[r2SCAN+rVV10] α-cristobalite SiO2(101) with 4.9 single silanols per nm², O atom (in C6H13O3V; bonded to V) of the adsorbed product of the step O-VO(OiPr)2* + H → O-VO(OiPr)(OCMe2)* + H2 (earlier: VO(OiPr)3 binds at O-H and loses OiPr as iPrOH), coverage 0.61 per nm² (remark: the product may have lower forms): bond length O-V = 1.59 Å, height above the adsorbate-free surface's top heavy atom = 2.1 Å